ωB97X-D3(BJ) run on the gas-phase oxidative addition RhCl(CO) + SiHCl3 → RhH(SiCl3)Cl(CO) finished: Hirshfeld charge on the Rh in the product = 0.28 e
ωB97X-D3(BJ) run on gas-phase oxidative addition of GeH₄ to Rh(acac) to form RhH(GeH₃)(acac), acac: acetylacetonate (remark: a species has a lower, rearranged form; the bond is only partly broken in the product) finished: Hirshfeld charge on the Rh in the product = 0.28 e
ωB97X-D3(BJ) run on bimolecular oxidative-addition reaction between Rh(CH₂CHCH₂)(CO)₂(g) and GeH₄(g) producing RhH(CH₂CHCH₂)(GeH₃)(CO)₂(g) (remark: a species has a lower, rearranged form) finished: Hirshfeld charge on the Rh in the product = 0.23 e
ωB97X-D3(BJ) run on gas-phase oxidative addition of CH₃CH₂I to Rh(Me-amd)(CO), giving Rh(Me-amd)(C₂H₅)I(CO), Me-amd: N,N'-dimethylacetamidinate finished: Hirshfeld charge on the Rh in the product = 0.39 e
ωB97X-D3(BJ) run on gas-phase oxidative addition Rh(EtCp) + HF → RhH(EtCp)F finished: Hirshfeld charge on the Rh in the product = 0.36 e
ωB97X-D3(BJ) run on oxidative addition of H₂S to Rh(acac)(CO) to form RhH(acac)(SH)(CO) in the gas phase, acac: acetylacetonate finished: Hirshfeld charge on the Rh in the product = 0.39 e